Crystal & Space group & System & Functional & Remark & Result & lab value \\
\hline
Sb2O5 & Fdd2, orthorhombic & +2% biaxial strain in the (001) plane & r2SCAN & doubtful: two programs disagree under PBEsol & lattice constant c 4.704 Å; density 5.330 g/cm³; shortest distance from Sb to its first shell of neighbours 1.911 Å; longest distance from Sb to its first shell of neighbours 1.982 Å; strain normal to the (001) plane -4.152 % & unstrained Sb2O5 (C2/c): density 6.7 g/cm³ \\
Ga3Al2N2P3 & I-4m2, tetragonal & - & r2SCAN & without LO-TO splitting & top optical phonon 584 cm⁻¹ & - \\